Compound	Space group	Theory	Remark	Energy of mixing from IrO2 and WO2 in the P42/mnm structure [meV/atom]
IrWO4	I41md	TPSS	doubtful: it includes the strain energy of another functional's geometry	17.41